DFT results

Hf in place of Nb at the 180° domain wall on (11-20) in R3c LiNbO3, the Y wall, charge -1, defect at (0, 0, 0) of the non-polar parent's rhombohedral cell, one defect per 82 Å² of wall
functional: LDA on r2SCAN+rVV10 geometries
remark: not checked against measurements; uncorrected for its images' field, which can attract the wall
barrier to the wall stepping through the defect in the more favourable direction: 0.137 eV
barrier to the wall stepping through the defect in the less favorable direction: 0.138 eV
overall energy barrier for the domain wall to pass the defect, easier direction: 0.201 eV
ΔE_barrier for the DW to pass the defect, overall, harder direction: 0.204 eV